Relaxed structures from a DFT study of these cases:
- an N vacancy with added 2 H near the interface of Si3N4 on the polar faces of GaN
- an N vacancy near the interface of Si3N4 on the polar faces of GaN

They can include metastable forms and reference structures, such as a clean host or a free molecule. Learned potentials proposed many of the starting structures, and made any amorphous part.

A periodic cell (Ga75H23N145Si50, charge +3), relaxed in r2SCAN:
293
Lattice="11.4786 0 0 -0.4415 11.4701 0 -0.2932 -0.2245 23.9293" pbc="T T T"
H 7.21 10.309 0.04
N 10.18 1.209 0.48
N -0.01 6.583 0.582
N 9.152 4.383 0.682
N 1.699 0.412 0.838
N 6.993 1.957 0.796
N 6.125 4.992 0.777
N 2.163 8.835 0.836
N 10.544 9.614 0.793
N 4.332 11.083 0.822
N 3.829 2.7 0.883
N 0.743 3.53 0.88
N 3.041 5.758 0.85
N 8.297 7.348 0.939
N 5.259 8.071 0.893
N 7.422 10.396 1.023
Ga 8.735 2.483 1.269
Ga 9.241 10.951 1.333
Ga 0.414 1.643 1.401
Ga 5.695 3.169 1.415
Ga 10.92 4.839 1.446
Ga 4.731 6.258 1.423
Ga 1.768 7.007 1.367
Ga 10.121 7.83 1.374
Ga 0.844 10.167 1.393
Ga 6.553 0.276 1.49
Ga 3.373 0.885 1.484
Ga 2.57 4.078 1.487
Ga 7.838 5.557 1.474
Ga 3.913 9.323 1.5
Ga 6.993 8.607 1.564
N 8.798 2.502 3.276
N 1.687 7.083 3.349
N 10.104 7.844 3.324
N 9.224 10.934 3.305
N 6.541 0.2 3.426
N 3.475 0.945 3.422
N 0.362 1.73 3.359
N 5.657 3.262 3.371
N 2.566 4.002 3.421
N 10.958 4.822 3.355
N 7.874 5.548 3.387
N 4.807 6.316 3.386
N 3.909 9.362 3.415
N 0.818 10.12 3.364
N 7.001 8.611 3.466
Ga 1.686 0.443 3.998
Ga 10.092 1.235 3.992
Ga 7.016 2.005 3.966
Ga 3.904 2.737 4.024
Ga 0.8 3.505 4.003
Ga 9.204 4.265 3.99
Ga 6.1 5.033 4.016
Ga 3.02 5.806 3.983
Ga -0.055 6.595 4.014
Ga 8.349 7.333 4.015
Ga 2.121 8.855 4.013
Ga 10.535 9.644 3.973
Ga 7.463 10.423 4.006
Ga 5.229 8.082 4.051
Ga 4.347 11.154 4.054
N 7.013 2.005 5.934
N 9.215 4.284 5.939
N 3.025 5.812 5.947
N 10.536 9.655 5.932
N 1.693 0.467 5.966
N 10.098 1.239 5.955
N 3.907 2.756 5.976
N 0.811 3.519 5.958
N 6.12 5.045 5.959
N -0.065 6.585 5.963
N 8.347 7.35 5.955
N 5.233 8.104 5.987
N 2.133 8.879 5.965
N 7.464 10.424 5.959
N 4.347 11.17 5.999
Ga 7.013 8.633 6.55
Ga 6.568 0.225 6.567
Ga 3.452 0.981 6.599
Ga 0.384 1.743 6.611
Ga 8.77 2.506 6.577
Ga 5.676 3.26 6.577
Ga 2.578 4.032 6.583
Ga 10.978 4.792 6.583
Ga 7.888 5.562 6.555
Ga 4.788 6.308 6.576
Ga 1.712 7.089 6.572
Ga 10.106 7.886 6.576
Ga 3.9 9.379 6.581
Ga 0.816 10.161 6.596
Ga 9.229 10.927 6.584
N 6.56 0.226 8.536
N 8.769 2.521 8.536
N 5.672 3.269 8.537
N 10.99 4.797 8.544
N 7.891 5.585 8.503
N 4.796 6.309 8.53
N 1.717 7.096 8.522
N 10.115 7.922 8.533
N 7.015 8.646 8.504
N 3.905 9.376 8.531
N 9.24 10.942 8.549
N 3.457 0.997 8.566
N 0.401 1.752 8.595
N 2.58 4.036 8.551
N 0.831 10.173 8.577
Ga 7.002 2.014 9.149
Ga 9.206 4.317 9.128
Ga 6.138 5.047 9.132
Ga -0.061 6.608 9.096
Ga 8.349 7.371 9.09
Ga 5.251 8.1 9.077
Ga 7.467 10.431 9.107
Ga 4.333 11.169 9.103
Ga 1.718 0.472 9.24
Ga 10.1 1.261 9.173
Ga 3.907 2.782 9.186
Ga 0.84 3.537 9.227
Ga 3.026 5.814 9.156
Ga 2.141 8.871 9.155
Ga 10.556 9.695 9.226
N -0.086 6.64 11.023
N 8.361 7.411 11.036
N 5.281 8.083 11.035
N 10.089 1.296 11.127
N 6.996 2.01 11.124
N 9.185 4.364 11.075
N 6.15 5.039 11.097
N 3.027 5.822 11.114
N 2.162 8.841 11.123
N 7.473 10.445 11.08
N 4.304 11.132 11.061
N 3.91 2.801 11.17
N 0.837 3.559 11.249
N 1.754 0.467 11.263
N 10.577 9.763 11.272
Ga 6.515 0.204 11.598
Ga 10.95 4.881 11.643
Ga 7.029 8.652 11.559
Ga 3.951 9.323 11.618
Ga 3.54 1.004 11.749
Ga 8.768 2.584 11.704
Ga 5.689 3.279 11.745
Ga 7.873 5.666 11.701
Ga 4.807 6.302 11.655
Ga 1.657 7.045 11.687
Ga 10.114 7.928 11.701
Ga 0.372 1.746 11.843
Ga 9.178 11.038 11.784
Ga 2.608 4.09 11.909
Ga 0.941 10.126 11.89
H 4.126 1.195 13.434
H 0.244 1.51 13.39
N 6.27 -0.04 13.457
N 8.815 2.933 13.589
N 10.727 5.193 13.595
N 5.032 6.224 13.579
N 1.369 7.07 13.62
N 10.034 7.87 13.619
N 7.037 8.647 13.595
N 4.074 8.766 13.622
N 8.044 5.897 13.658
N 5.612 3.23 13.827
N 2.965 4.324 13.801
N 9.01 -0.09 13.851
N 1.589 9.785 13.853
H -0.087 4.518 13.996
H 4.167 9.715 14.011
H 6.583 3.452 14.071
Si 9.055 4.591 14.092
Si 7.04 10.46 14.147
Si -0.23 6.82 14.243
Si 8.457 7.519 14.174
Si 5.475 7.744 14.172
Si 2.395 8.271 14.206
Si 4.576 4.721 14.305
Si 5.596 1.296 14.388
H 0.469 2.655 14.42
H 9.342 10.953 14.4
Si 8.742 1.612 14.708
Si 0.908 10.572 15.124
N 0.562 3.35 15.17
Si 2.165 3.957 15.273
N 7.15 1.5 15.412
N 1.695 0.692 15.577
N 10.736 10.665 15.65
N 9.164 4.33 15.754
N 2.939 7.809 15.85
N 6.776 10.29 15.834
N 4.799 0.52 15.863
N 10.097 1.777 15.856
N 3.342 2.851 15.936
N 5.781 7.74 15.86
N 8.493 7.963 15.864
N -0.368 6.834 16.026
Si 10.572 3.426 16.134
N 4.616 5.083 16.063
H 5.771 6.777 16.199
Si -0.01 0.836 16.252
Si 3.192 1.227 16.301
H 9.066 5.119 16.383
N 1.915 5.328 16.356
Si 6.542 0.292 16.496
H 0.919 8.642 16.531
Si 7.053 8.717 16.472
Si 3.36 6.22 16.61
N 1.285 9.603 16.711
Si 9.799 7.604 16.909
Si 2.951 9.071 16.964
Si 4.39 3.607 17.06
H 6.479 2.628 17.208
Si 0.462 5.722 17.19
Si -0.372 10.223 17.283
N 11.029 4.188 17.579
N 5.609 2.564 17.739
H 6.722 6.129 17.831
N 10.359 8.92 17.946
N 0 0.326 17.98
N 2.76 1.269 17.955
N 9.325 6.443 18.07
N 7.168 8.964 18.139
N 7.094 0.383 18.161
N 3.326 3.996 18.337
N 3.778 6.624 18.265
H 2.316 0.462 18.371
N 0.546 6.71 18.643
H 8.714 1.988 18.747
Si 7.838 6.019 18.789
Si 7.519 10.521 18.888
Si 2.625 2.608 19.017
Si 9.959 3.853 18.994
Si 3.648 8.169 18.983
Si 5.938 1.374 19.11
N 9.655 2.166 19.087
N 8.235 4.417 19.265
Si 3.793 5.247 19.402
Si 10.489 6.455 19.373
Si 10.482 0.712 19.455
N 9.133 10.702 19.476
Si 6.592 8.326 19.654
Si 10.18 9.266 19.679
N 2.196 8.539 19.787
N 5.021 0.024 19.863
N 1.17 2.843 19.954
N 4.923 8.474 19.965
N 5.307 4.715 20.119
N 10.793 4.896 20.062
N 7.398 6.942 20.22
Si 1.475 7.009 20.157
N 3.725 2.263 20.254
N 2.324 5.514 20.33
N 9.863 7.737 20.308
N 6.81 9.939 20.332
N 6.423 2.399 20.421
Si 7.037 4.014 20.414
N 2.159 0.217 20.543
Si 0.921 4.439 20.647
N 0.026 9.791 20.689
Si 1.772 9.967 20.771
Si 4.974 10.036 20.802
Si 3.782 0.664 20.858
Si 4.906 3.206 20.895
Si 1.149 1.496 21.125
H -0.343 10.643 21.145
N 11.021 0.863 21.192
Si 8.66 7.367 21.485
H 0.154 8.149 21.623
N 0.614 7.239 21.682
N 3.282 10.003 21.71
Si 7.373 10.156 21.966
N 7.305 4.309 22.138
N 8.416 0.319 22.178
N 0.631 4.733 22.341
N 8.237 8.756 22.329
N 9.464 5.994 22.37
N 5.644 10.272 22.416
H 7.609 0.842 22.54
N 4.129 0.962 22.511
N 10.078 2.981 22.539
N 4.523 3.612 22.495
H 5.441 6.116 22.531
Si 9.829 1.236 22.562
N 1.673 2.267 22.573
Si -0.265 6.146 22.731
Si 8.911 4.351 22.839
Si 5.758 4.74 22.97
Si 4.142 10.876 23.031
Si 3.416 2.395 23.103
Si 0.336 3.276 23.104
H 1.928 8.602 23.746
H 10.179 9.374 23.702
H 4.999 7.883 23.803
H 7.959 7.26 23.857

A periodic cell (Ga75H23N145Si50, charge +1), relaxed in r2SCAN:
293
Lattice="11.4786 0 0 -0.4415 11.4701 0 -0.2932 -0.2245 23.9293" pbc="T T T"
H 7.198 10.316 0.034
N 10.166 1.205 0.475
N -0.025 6.578 0.574
N 9.138 4.38 0.68
N 1.686 0.408 0.844
N 6.98 1.957 0.802
N 6.112 4.993 0.775
N 2.151 8.832 0.828
N 10.531 9.61 0.785
N 4.321 11.077 0.817
N 3.812 2.699 0.88
N 0.726 3.527 0.872
N 3.029 5.757 0.854
N 8.285 7.346 0.934
N 5.247 8.069 0.887
N 7.409 10.396 1.018
Ga 8.727 2.48 1.255
Ga 9.228 10.951 1.321
Ga 0.399 1.642 1.39
Ga 5.678 3.17 1.402
Ga 10.907 4.838 1.433
Ga 4.72 6.256 1.415
Ga 1.75 7.004 1.353
Ga 10.11 7.824 1.361
Ga 0.831 10.162 1.384
Ga 6.536 0.273 1.479
Ga 3.366 0.882 1.471
Ga 2.552 4.073 1.476
Ga 7.826 5.555 1.465
Ga 3.901 9.321 1.491
Ga 6.982 8.607 1.553
N 8.79 2.501 3.271
N 10.95 4.822 3.348
N 1.677 7.082 3.341
N 10.094 7.842 3.316
N 9.215 10.931 3.297
N 6.532 0.199 3.419
N 3.468 0.943 3.413
N 0.353 1.729 3.353
N 5.647 3.263 3.365
N 2.555 4.001 3.414
N 7.865 5.548 3.382
N 4.798 6.317 3.38
N 3.899 9.36 3.408
N 0.809 10.117 3.357
N 6.992 8.611 3.458
Ga 1.678 0.442 3.988
Ga 10.084 1.233 3.986
Ga 7.007 2.005 3.956
Ga 3.894 2.736 4.017
Ga 0.791 3.504 3.998
Ga 9.196 4.265 3.983
Ga 6.091 5.032 4.01
Ga 3.01 5.806 3.975
Ga -0.064 6.594 4.008
Ga 8.34 7.333 4.009
Ga 5.22 8.082 4.046
Ga 2.112 8.853 4.008
Ga 10.526 9.642 3.967
Ga 7.454 10.424 4
Ga 4.338 11.153 4.048
N 10.094 1.237 5.947
N 7.008 2.006 5.925
N 9.211 4.287 5.931
N 3.02 5.813 5.938
N 8.342 7.352 5.949
N 10.531 9.654 5.924
N 1.688 0.465 5.955
N 3.901 2.756 5.967
N 0.806 3.519 5.95
N 6.115 5.047 5.952
N -0.07 6.586 5.956
N 5.228 8.106 5.981
N 2.13 8.879 5.957
N 7.459 10.424 5.951
N 4.343 11.17 5.989
Ga 6.562 0.225 6.567
Ga 3.447 0.98 6.6
Ga 0.382 1.742 6.61
Ga 8.767 2.507 6.571
Ga 5.669 3.261 6.573
Ga 2.574 4.032 6.583
Ga 10.976 4.793 6.582
Ga 7.884 5.564 6.553
Ga 4.782 6.311 6.576
Ga 1.709 7.091 6.573
Ga 10.102 7.886 6.578
Ga 7.008 8.635 6.552
Ga 3.894 9.382 6.585
Ga 0.811 10.159 6.596
Ga 9.225 10.926 6.584
N 6.559 0.229 8.529
N 8.774 2.525 8.523
N 5.668 3.273 8.526
N 2.581 4.038 8.543
N 10.992 4.8 8.538
N 7.889 5.589 8.497
N 4.795 6.314 8.525
N 1.719 7.099 8.517
N 10.113 7.922 8.53
N 7.013 8.651 8.501
N 3.902 9.381 8.526
N 9.239 10.941 8.543
N 3.454 0.994 8.554
N 0.404 1.752 8.583
N 0.828 10.168 8.564
Ga 7.005 2.022 9.139
Ga 9.208 4.322 9.128
Ga 6.135 5.05 9.134
Ga -0.057 6.611 9.102
Ga 8.347 7.376 9.098
Ga 5.246 8.108 9.088
Ga 7.466 10.437 9.117
Ga 4.33 11.173 9.126
Ga 10.103 1.261 9.17
Ga 3.902 2.776 9.195
Ga 0.843 3.535 9.231
Ga 3.024 5.816 9.165
Ga 2.141 8.875 9.172
Ga 10.561 9.697 9.241
Ga 1.719 0.463 9.252
N -0.076 6.644 11.02
N 8.359 7.415 11.037
N 5.281 8.093 11.034
N 10.094 1.294 11.114
N 7.009 2.033 11.099
N 9.194 4.372 11.066
N 6.153 5.046 11.093
N 3.031 5.827 11.114
N 2.167 8.846 11.124
N 7.473 10.459 11.083
N 4.311 11.143 11.064
N 1.741 0.448 11.231
N 3.908 2.794 11.154
N 0.846 3.558 11.243
N 10.58 9.758 11.269
Ga 6.512 0.235 11.595
Ga 10.964 4.884 11.648
Ga 7.028 8.663 11.572
Ga 8.784 2.588 11.697
Ga 5.678 3.278 11.721
Ga 7.878 5.668 11.711
Ga 4.811 6.313 11.664
Ga 1.666 7.055 11.716
Ga 10.119 7.927 11.71
Ga 3.952 9.341 11.651
Ga 3.51 0.994 11.839
Ga 0.387 1.733 11.835
Ga 9.191 11.038 11.796
Ga 2.626 4.087 11.918
Ga 0.95 10.12 11.948
H 3.778 1.098 13.399
H 0.266 1.495 13.378
N 6.366 0.122 13.465
N 8.884 2.925 13.575
N 10.748 5.197 13.586
N 5.061 6.242 13.576
N 1.383 7.058 13.629
N 10.039 7.863 13.618
N 7.044 8.677 13.591
N 4.087 8.799 13.608
N 8.064 5.887 13.662
N 9.084 -0.103 13.844
N 5.669 3.247 13.82
N 2.993 4.336 13.799
N 1.568 9.743 13.862
H 6.637 3.549 13.992
H -0.063 4.522 13.997
Si 9.097 4.589 14.091
H 4.133 9.712 14.087
Si 7.071 10.511 14.142
Si 8.463 7.524 14.182
Si 5.463 7.775 14.18
Si 4.581 4.759 14.33
Si -0.213 6.824 14.255
Si 2.418 8.251 14.276
H 0.507 2.636 14.424
H 9.404 10.917 14.401
Si 5.852 1.465 14.485
Si 8.875 1.607 14.709
N 0.586 3.372 15.131
Si 0.989 10.489 15.219
Si 2.186 3.961 15.281
N 7.333 1.549 15.477
N 1.75 0.647 15.607
N 9.206 4.303 15.746
N 10.78 10.632 15.678
N 4.965 0.769 15.813
N 5.798 7.774 15.85
N 6.819 10.329 15.825
N 10.197 1.758 15.857
N 3.339 2.854 15.947
N 2.969 7.805 15.854
N 8.499 7.974 15.863
N -0.393 6.803 16.025
Si 10.626 3.412 16.131
N 4.601 5.105 16.071
H 5.717 6.831 16.229
Si 0.06 0.78 16.274
Si 3.275 1.199 16.278
H 9.099 5.082 16.384
N 1.903 5.31 16.361
Si 6.598 0.332 16.504
Si 7.064 8.746 16.462
Si 3.31 6.278 16.612
H 1.09 8.569 16.736
Si 3.246 9.392 16.777
N 1.316 9.569 16.797
Si 9.801 7.602 16.914
Si 4.382 3.625 17.066
Si 0.463 5.714 17.189
H 6.503 2.687 17.26
Si -0.297 10.166 17.308
N 11.038 4.173 17.587
N 5.632 2.636 17.79
H 6.713 6.12 17.817
N 0.025 0.293 18.007
N 2.853 1.257 17.952
N 10.334 8.909 17.963
N 9.315 6.43 18.067
N 7.16 8.971 18.129
N 7.096 0.394 18.182
N 3.738 6.62 18.269
H 2.492 0.41 18.367
N 3.322 3.989 18.354
N 0.535 6.692 18.647
H 8.709 1.969 18.745
Si 7.825 6.019 18.78
Si 3.576 8.266 18.793
Si 7.507 10.513 18.898
Si 2.633 2.592 19.007
Si 9.95 3.843 18.987
Si 5.931 1.386 19.12
N 9.652 2.153 19.079
N 8.22 4.416 19.27
Si 10.486 0.694 19.431
Si 3.77 5.276 19.386
Si 10.48 6.447 19.37
N 9.115 10.698 19.492
Si 6.519 8.318 19.62
Si 10.16 9.257 19.68
N 2.168 8.547 19.784
N 5.021 0.04 19.885
N 1.163 2.835 19.942
N 4.854 8.491 19.889
N 5.287 4.725 20.14
N 10.774 4.885 20.064
Si 1.489 7.027 20.148
N 7.364 6.949 20.203
N 3.691 2.265 20.294
N 2.31 5.512 20.341
N 9.843 7.724 20.311
N 6.786 9.915 20.329
N 6.404 2.406 20.445
Si 7.004 4.026 20.406
N 2.146 0.207 20.541
Si 0.916 4.439 20.628
N -0.005 9.784 20.709
Si 1.751 9.945 20.745
Si 4.938 10.008 20.774
Si 3.767 0.654 20.867
Si 4.882 3.214 20.897
Si 1.14 1.491 21.108
N 11.008 0.866 21.189
H -0.369 10.635 21.163
Si 8.627 7.364 21.466
H 0.141 8.143 21.62
N 0.6 7.233 21.682
N 3.263 10.009 21.707
Si 7.345 10.133 21.953
N 7.285 4.318 22.14
N 8.4 0.298 22.177
N 0.611 4.724 22.334
N 8.213 8.739 22.341
N 9.442 5.989 22.37
N 5.622 10.247 22.411
H 7.589 0.831 22.512
N 4.112 0.956 22.527
Si 9.815 1.227 22.534
N 10.051 2.975 22.541
N 4.507 3.613 22.507
H 5.417 6.124 22.542
N 1.652 2.257 22.572
Si -0.283 6.141 22.707
Si 8.891 4.352 22.828
Si 5.74 4.744 22.961
Si 4.127 10.864 23.015
Si 3.397 2.391 23.093
Si 0.316 3.268 23.089
H 1.915 8.601 23.736
H 10.165 9.367 23.693
H 4.988 7.884 23.797
H 7.951 7.264 23.851

A periodic cell (Ga75H23N145Si50, charge +2, net moment 1 μB), relaxed in r2SCAN:
293
Lattice="11.4786 0 0 -0.4415 11.4701 0 -0.2932 -0.2245 23.9293" pbc="T T T"
H 7.206 10.312 0.037
N 10.171 1.205 0.478
N -0.02 6.578 0.579
N 9.143 4.38 0.681
N 1.692 0.409 0.843
N 6.985 1.956 0.8
N 6.117 4.992 0.775
N 2.156 8.832 0.833
N 10.536 9.61 0.79
N 4.326 11.079 0.82
N 3.819 2.698 0.882
N 0.733 3.527 0.877
N 3.033 5.756 0.854
N 8.29 7.346 0.937
N 5.252 8.069 0.891
N 7.415 10.395 1.021
Ga 8.73 2.48 1.262
Ga 9.234 10.949 1.328
Ga 0.405 1.641 1.396
Ga 5.685 3.168 1.409
Ga 10.912 4.837 1.44
Ga 4.724 6.256 1.419
Ga 1.757 7.004 1.36
Ga 10.115 7.826 1.368
Ga 0.836 10.163 1.39
Ga 6.544 0.273 1.485
Ga 3.369 0.883 1.478
Ga 2.559 4.074 1.482
Ga 7.83 5.555 1.47
Ga 3.906 9.321 1.496
Ga 6.986 8.606 1.559
N 8.794 2.501 3.274
N 1.682 7.082 3.346
N 10.099 7.843 3.321
N 9.22 10.932 3.302
N 6.537 0.199 3.424
N 3.472 0.943 3.419
N 0.358 1.729 3.357
N 5.652 3.262 3.368
N 2.56 4.001 3.418
N 10.954 4.821 3.352
N 7.87 5.547 3.385
N 4.803 6.316 3.383
N 3.904 9.36 3.412
N 0.814 10.118 3.362
N 6.997 8.61 3.463
Ga 1.682 0.442 3.994
Ga 10.088 1.234 3.99
Ga 7.011 2.004 3.961
Ga 3.899 2.736 4.021
Ga 0.795 3.503 4.002
Ga 9.2 4.264 3.988
Ga 6.096 5.032 4.013
Ga 3.015 5.805 3.979
Ga -0.06 6.593 4.012
Ga 8.345 7.332 4.012
Ga 5.225 8.081 4.049
Ga 2.117 8.854 4.012
Ga 10.531 9.643 3.971
Ga 7.459 10.423 4.004
Ga 4.343 11.153 4.052
N 7.012 2.005 5.93
N 9.214 4.285 5.936
N 3.023 5.813 5.943
N 10.536 9.655 5.93
N 1.692 0.466 5.962
N 10.098 1.238 5.953
N 3.906 2.756 5.972
N 0.809 3.518 5.956
N 6.119 5.046 5.956
N -0.066 6.585 5.96
N 8.346 7.35 5.953
N 5.232 8.105 5.984
N 2.133 8.88 5.963
N 7.463 10.424 5.956
N 4.346 11.17 5.995
Ga 6.566 0.225 6.567
Ga 3.451 0.981 6.6
Ga 0.385 1.742 6.613
Ga 8.77 2.506 6.575
Ga 5.674 3.261 6.576
Ga 2.577 4.032 6.584
Ga 10.978 4.792 6.583
Ga 7.888 5.563 6.554
Ga 4.786 6.309 6.576
Ga 1.712 7.09 6.573
Ga 10.106 7.886 6.578
Ga 7.012 8.633 6.551
Ga 3.899 9.38 6.583
Ga 0.816 10.161 6.599
Ga 9.229 10.926 6.585
N 6.563 0.227 8.533
N 8.774 2.523 8.531
N 5.673 3.271 8.533
N 2.582 4.037 8.548
N 10.993 4.798 8.542
N 7.893 5.588 8.501
N 4.798 6.311 8.528
N 1.719 7.098 8.52
N 10.117 7.923 8.533
N 7.017 8.648 8.502
N 3.906 9.378 8.529
N 9.243 10.941 8.547
N 3.459 0.997 8.561
N 0.407 1.751 8.594
N 0.834 10.174 8.575
Ga 7.006 2.018 9.146
Ga 9.209 4.319 9.129
Ga 6.139 5.049 9.133
Ga -0.057 6.61 9.1
Ga 8.351 7.374 9.095
Ga 5.251 8.103 9.082
Ga 7.47 10.433 9.111
Ga 4.334 11.171 9.114
Ga 10.104 1.261 9.173
Ga 3.907 2.781 9.191
Ga 0.843 3.536 9.23
Ga 3.027 5.815 9.161
Ga 2.144 8.873 9.164
Ga 10.562 9.697 9.236
Ga 1.726 0.469 9.254
N -0.079 6.642 11.022
N 8.364 7.414 11.036
N 5.285 8.087 11.034
N 10.096 1.295 11.123
N 7.004 2.02 11.114
N 9.191 4.368 11.071
N 6.155 5.043 11.095
N 3.031 5.826 11.114
N 2.168 8.844 11.124
N 7.479 10.45 11.08
N 4.311 11.136 11.061
N 3.913 2.802 11.161
N 0.842 3.56 11.247
N 1.762 0.463 11.263
N 10.586 9.763 11.275
Ga 6.519 0.215 11.594
Ga 10.958 4.883 11.647
Ga 7.032 8.656 11.566
Ga 3.956 9.33 11.632
Ga 8.778 2.586 11.702
Ga 5.688 3.281 11.737
Ga 7.879 5.668 11.707
Ga 4.811 6.307 11.66
Ga 1.663 7.05 11.702
Ga 10.12 7.929 11.707
Ga 3.546 1.006 11.801
Ga 0.383 1.742 11.843
Ga 9.187 11.039 11.793
Ga 2.617 4.091 11.912
Ga 0.954 10.125 11.923
H 4.053 1.179 13.405
H 0.253 1.503 13.388
N 6.309 0.022 13.456
N 8.846 2.93 13.582
N 10.736 5.194 13.593
N 5.045 6.231 13.578
N 1.376 7.065 13.624
N 10.039 7.867 13.62
N 7.042 8.658 13.593
N 4.083 8.78 13.612
N 8.054 5.894 13.66
N 9.042 -0.097 13.847
N 5.629 3.234 13.826
N 2.971 4.332 13.799
N 1.591 9.765 13.862
H -0.079 4.518 13.999
H 4.158 9.718 14.033
H 6.6 3.484 14.051
Si 9.073 4.59 14.093
Si 7.053 10.481 14.145
Si 8.462 7.522 14.179
Si 5.471 7.757 14.175
Si 2.411 8.255 14.243
Si 4.572 4.738 14.319
Si -0.222 6.821 14.252
Si 5.685 1.362 14.42
H 0.48 2.642 14.423
H 9.367 10.936 14.401
Si 8.793 1.61 14.708
N 0.567 3.357 15.153
Si 0.942 10.528 15.171
Si 2.166 3.963 15.276
N 7.218 1.523 15.428
N 1.716 0.669 15.588
N 10.758 10.64 15.671
N 4.862 0.628 15.829
N 9.178 4.314 15.751
N 6.792 10.31 15.829
N 10.134 1.762 15.858
N 3.335 2.86 15.938
N 2.954 7.804 15.851
N 5.787 7.761 15.855
N 8.497 7.972 15.864
N -0.384 6.815 16.027
Si 10.591 3.414 16.134
N 4.6 5.098 16.067
H 5.732 6.809 16.22
Si 0.014 0.803 16.264
Si 3.221 1.227 16.286
H 9.078 5.099 16.385
N 1.901 5.316 16.359
Si 6.561 0.316 16.494
Si 7.059 8.733 16.467
Si 3.324 6.25 16.613
H 1.023 8.607 16.641
N 1.32 9.592 16.751
Si 9.8 7.605 16.913
Si 3.13 9.23 16.861
Si 4.38 3.62 17.063
H 6.484 2.655 17.227
Si 0.456 5.715 17.192
Si -0.318 10.192 17.303
N 11.026 4.177 17.584
N 5.613 2.596 17.756
H 6.715 6.125 17.822
N 0.014 0.309 17.995
N 2.801 1.263 17.951
N 10.358 8.913 17.957
N 9.317 6.438 18.069
N 7.163 8.966 18.133
N 7.09 0.388 18.167
N 3.319 3.99 18.346
N 3.751 6.616 18.269
H 2.399 0.435 18.366
N 0.537 6.695 18.648
H 8.707 1.974 18.747
Si 7.828 6.019 18.783
Si 3.601 8.216 18.884
Si 7.509 10.517 18.89
Si 2.625 2.599 19.013
Si 9.949 3.845 18.992
Si 5.929 1.378 19.112
N 9.649 2.156 19.083
N 8.223 4.416 19.266
Si 10.481 0.701 19.444
Si 3.776 5.26 19.394
Si 10.481 6.448 19.373
N 9.121 10.698 19.482
Si 6.549 8.32 19.634
Si 10.168 9.26 19.681
N 2.176 8.54 19.793
N 5.017 0.031 19.871
N 1.162 2.836 19.949
N 4.881 8.483 19.919
N 5.293 4.717 20.128
N 10.777 4.887 20.065
N 7.375 6.945 20.21
Si 1.479 7.016 20.157
N 3.704 2.26 20.274
N 2.312 5.509 20.339
N 9.848 7.729 20.31
N 6.794 9.925 20.329
N 6.409 2.401 20.429
Si 7.015 4.019 20.409
N 2.149 0.209 20.541
Si 0.914 4.437 20.639
N 0.006 9.786 20.703
Si 1.758 9.952 20.759
Si 4.952 10.02 20.786
Si 3.771 0.655 20.863
Si 4.89 3.207 20.895
Si 1.141 1.491 21.117
N 11.011 0.863 21.191
H -0.36 10.637 21.158
Si 8.639 7.364 21.476
H 0.143 8.143 21.624
N 0.602 7.233 21.685
N 3.27 10.008 21.707
Si 7.355 10.143 21.958
N 7.292 4.311 22.138
N 8.405 0.307 22.177
N 0.616 4.726 22.339
N 8.221 8.746 22.336
N 9.448 5.99 22.371
N 5.63 10.258 22.412
H 7.596 0.835 22.525
N 4.118 0.958 22.519
Si 9.819 1.229 22.548
N 10.061 2.975 22.541
N 4.512 3.611 22.5
H 5.426 6.118 22.536
N 1.659 2.26 22.573
Si -0.279 6.141 22.72
Si 8.898 4.35 22.833
Si 5.746 4.74 22.965
Si 4.133 10.869 23.022
Si 3.404 2.392 23.098
Si 0.323 3.27 23.097
H 1.92 8.6 23.742
H 10.172 9.369 23.699
H 4.992 7.882 23.8
H 7.955 7.26 23.856
